{"formula": "CaAcV2O6", "sg": "Pmc2_1, #26", "xc": "DFT (r2SCAN)", "remark": "the magnetic order is undecided", "net moment [μB/atom]": 0.00}